DFT-HSE06 predicts that Cu3Al5 (Fmm2, No. 42) (on the lattice of Ag3Al5) has a density of states within about 0.2 eV of the Fermi level of 0.287 states/eV per atom.